GGA-PBEsol gives CsZnInCl6 in P312 a B_0 of 19 GPa.
HSE gives As incorporated on the Se sublattice in Cu2InSeS2 in Cc (1 in every 6 substituted) a density of states within about 0.4 eV of the Fermi energy of 0.344 states/eV per atom.
GGA-PBEsol predicts that a (11-20)-oriented BaIrPtO6 surface in P312 (t_film = 10.6 Å) has a CBM depth below vacuum of 5.5 eV.
GGA-PBEsol gives Zr2Pd9Cu in P4/mmm a density of states within about 0.4 eV of the Fermi energy of 0.655 states/eV per atom.
r²SCAN gives a (11-20)-oriented ZrCuSn surface in P-6m2 (t_film = 4.4 Å) a density of states within about 0.2 eV of the Fermi energy of 0.718 states/eV per atom.
HISS predicts that a (110)-oriented Mg2AuAg surface in Fm-3m (t_film = 18.5 Å) has a computed E_gap of 0.0 eV.
GGA-PBEsol predicts that a (10-10)-oriented Zr6PdTe2 surface in P-62m (t_film = 6.7 Å) has a computed E_gap of 0.0 eV.
r2SCAN+rVV10 gives a (100)-oriented VSiSb surface in P4/nmm (t_film = 8.8 Å) a γ_surf of 1.8 J m⁻².
GGA-PBEsol predicts that a (010)-oriented CrZrTaC3 surface in Imm2 (t_film = 8.9 Å) has a magnetic moment of 0.2 μB/atom.
HSE gives Cs2BiF6 in P-3m1 (remark: doubtful: it includes the strain energy of another functional's geometry) a ΔH_f of -2.5 eV atom⁻¹.
DFT-LDA predicts that neutral interstitial O in Cd2GeSe4 in I-4 (35 atoms per supercell, pure elements as reference) (remark: doubtful: it includes the strain energy of another functional's geometry) has a defect formation energy of -0.9 eV.
HSE predicts that Sr3PSb in Pmmn has a computed E_gap of 1.4 eV.
r²SCAN gives Ga substituting for Zn (site 3 of 4) in Cd4Zn4S7Se in P3m1 (1 in 12) a substitution energy of 1.6 eV.
GGA-PBEsol predicts that Ag3Cu in P4/nmm has a density of states within about 0.2 eV of the Fermi energy of 0.281 states/eV per atom, an isotropic shear modulus μ (Hill approximation) of 37.44 GPa, an isotropic Young's modulus in the Voigt–Reuss–Hill (VRH) scheme of 102.3 GPa, a c11 of 184.2 GPa, a c12 of 84.03 GPa and a c13 of 116.9 GPa.
HSE predicts that Sb incorporated on the Ta sublattice in orthorhombic lanthanum orthotantalate (1 in every 4 substituted) has a length of lattice vector a of 3.942 Å, a length of lattice vector b of 14.77 Å, a c-axis lattice parameter of 5.628 Å, an avg. dopant–NN distance (6 neighbors) of 1.975 Å and an atomic volume change ΔΩ/Ω_0 of -0.318 %.
r²SCAN predicts that a neutral C interstitial in TiTe in I41md (36-atom cell) has a greatest distance moved by any host atom of 0.173 Å.